First-principles data

Compound & Symmetry & System & Functional & Remark & Formation energy [eV] \\
\hline
BaPd4Bi2 & P4_2/mnm & neutral bismuth vacancy (V_{Bi}), relative to the pure elements, supercell of 28 atoms & DFT-HSE06 & doubtful: it includes the strain energy of another functional's geometry & 1.37 \\